r2SCAN run on Hg3Zn2Te5 (Imm2), (010) surface, 11.2 Å film finished: ionization potential = 5.18 eV
r2SCAN run on TiRuP (P-62m), (10-10) surface, 21.5 Å film finished: mean distance to the nearest neighbour = 2.434 Å, distance between the film's outermost nuclei = 20.10 Å, shortest distance between two atoms = 2.344 Å
r2SCAN run on In7AlSb8 (P1), neutral Sb vacancy (site 4 of 8), 32-atom cell, from the pure elements (remark: doubtful) finished: formation energy = 2.97 eV
PBEsol run on Ti4WCo3 (P4/mmm), (110) surface, 4.3 Å film finished: density of states within about 0.2 eV of the Fermi level = 0.982 states/eV per atom
SCAN+rVV10 run on Sr3Pd (Cmcm), substitutional Ca on the Sr site (Ca_Sr) (14-fold site), 1 in every 18 substituted (remark: doubtful: it includes the strain energy of another functional's geometry) finished: substitution energy = -0.03 eV
BEEF-vdW run on YNiF5 (C2/c) (remark: not the ground state) finished: largest spin moment on one atom = 1.724 μB
r2SCAN run on InSn5, (010) film, about 14 Å thick ({110} on the underlying tetragonal axes), with Ge for the outermost Sn finished: work function = 4.61 eV
PBEsol run on Zr3Co2PdAl3 (P31m), neutral Al-on-Zr antisite (Al_Zr), supercell size: 27 atoms finished: density of states within about 0.4 eV of the Fermi level = 0.623 states/eV per atom
r²SCAN+rVV10 run on Sc2AlSi2 (P4/mbm), (100) surface, 9.8 Å film (remark: doubtful: it includes the strain energy of another functional's geometry) finished: surface energy = 1.72 J/m2
HSE06 run on L12 Ag3In, substitutional Ru on the Ag site (Ru_Ag), 1 in every 24 substituted finished: density of states within about 0.4 eV of the Fermi level = 0.310 states/eV per atom
r2SCAN run on akimotoite (magnesium metasilicate) (R-3), substitutional Co on the Mg site (Co_Mg), 1 in every 8 substituted finished: net spin moment of the cell = 3 μB, largest spin moment on one atom = 2.592 μB
HSE06 run on VPd5 (Cmmm), (100) surface, 7.7 Å film finished: work function = 4.76 eV